Computed values

According to DFT-PBEsol, randomly placed Zr atoms on W sites in tungsten (W) (Im-3m) (defect-to-lattice-site ratio 6.0:100) has a DOS at EF of 0.39 states/(eV atom).